{"compound": "Li3Hg2In3Se8", "space_group": "P-4", "method": "TASK", "electron effective mass [m_0]": 0.24}
{"compound": "CdSnZn2Te4", "space_group": "Aem2", "method": "AM05", "electron effective mass [m_0]": 0.23}
{"compound": "Ge2H6Zn", "space_group": "P21/c", "method": "r2SCAN+D3(BJ)", "electron effective mass [m_0]": 0.45}
{"compound": "TlIBr6", "space_group": "P-1", "method": "MGGAC", "remark": "doubtful", "electron effective mass [m_0]": 1.07}
{"compound": "NaLi2CrF6", "space_group": "R-3", "method": "r2SCAN meta-GGA", "remark": "doubtful", "electron effective mass [m_0]": 8.39}
{"compound": "MgGaF5", "space_group": "C2/c", "method": "HSE06 hybrid DFT", "electron effective mass [m_0]": 0.56}
{"compound": "BaPbSn2O6", "space_group": "P4/mmm", "method": "r2SCAN meta-GGA", "electron effective mass [m_0]": 0.25}
{"compound": "strontium fluorotitanate (SrTiF6)", "space_group": "Fm-3m", "method": "DFT-LDA", "remark": "doubtful", "electron effective mass [m_0]": 5.16}
{"compound": "InAl3STe5", "space_group": "Cm", "system": "at 3 GPa", "method": "rMS-RPBEl", "remark": "doubtful", "electron effective mass [m_0]": 0.26}
{"compound": "Y2H2BrI3", "space_group": "P-6m2", "system": "ordering with P3m1 symmetry, 15% of pairs unlike", "method": "r2SCAN+D3(BJ)", "remark": "doubtful", "electron effective mass [m_0]": 0.85}
{"compound": "Ag2ZnF4", "space_group": "Aem2", "method": "GGA-PBEsol", "electron effective mass [m_0]": 0.63}
{"compound": "beta-plumbous oxide", "system": "(100)-plane biaxial strain: +3.6%, cell clamped out of plane", "method": "revTPSS", "electron effective mass [m_0]": 0.36}
{"compound": "Cu2HgSiSSe3", "space_group": "Cm", "method": "LMBJ", "electron effective mass [m_0]": 0.16}
{"compound": "orthorhombic perovskite potassium metaniobate", "system": "+4.5% [001]/[100] shear strain", "method": "WC", "remark": "doubtful: the cells may differ in a second way, such as a distortion that only some of them made, so their differences needn't come from the stated change", "electron effective mass [m_0]": 0.59}
{"compound": "Pb2LiCuS2F2", "space_group": "P-4m2", "method": "r2SCAN meta-GGA", "electron effective mass [m_0]": 0.40}
{"compound": "coesite (silicon(IV) oxide)", "space_group": "C2/c", "expt.": "SiO2 (amorphous): electron mass 0.5 m_e (film, tunnelling effective mass, thermally grown thin oxide, Fowler-Nordheim tunnelling)", "method": "GGA-PBEsol", "electron effective mass [m_0]": 0.47}
{"compound": "Ge2Si3", "space_group": "Imma", "method": "r2SCAN meta-GGA", "electron effective mass [m_0]": 0.22}
{"compound": "Al4CN2Se", "space_group": "I-42m", "method": "MS2", "electron effective mass [m_0]": 0.22}
{"compound": "Si2H7NS", "space_group": "Cc", "system": "+1.5% (001) biaxial strain", "method": "DFT-LDA", "electron effective mass [m_0]": 0.64}
{"compound": "wurtzite gallium monophosphide", "system": "under 2 GPa", "expt.": "GaP (zincblende, F-43m) at ambient pressure: electron mass 0.35 m_e (X minimum)", "method": "DFT-LDA", "remark": "doubtful", "electron effective mass [m_0]": 0.18}
{"compound": "BeCdSnGeP4", "space_group": "I-4", "method": "GGA-PBEsol", "electron effective mass [m_0]": 0.25}
{"compound": "C10H14N4O3", "space_group": "P-1", "method": "HSE06+D3(BJ)", "electron effective mass [m_0]": 1.51}
{"compound": "MgZn5S4Se2", "space_group": "P3m1", "method": "AK13", "electron effective mass [m_0]": 0.30}
{"compound": "Rb2SrCaAsP", "space_group": "Pm", "system": "ε = +3% along [100], all other strain components zero", "method": "r2SCAN+D3(BJ)", "electron effective mass [m_0]": 0.26}